{"formula": "CaMg2Rh(010) surface", "sg": "Pnma", "case": "thickness t = 7.8 Å", "xc": "optPBE-vdW", "remark": "doubtful: it includes the strain energy of another functional's geometry", "surface energy per unit area [J/m2]": 0.9}
{"formula": "CoAg3Al3(11-20) surface", "sg": "R3m", "case": "thickness t = 4.3 Å", "xc": "MACE-MPA-0 (machine-learned potential)", "surface energy per unit area [J/m2]": 1.0}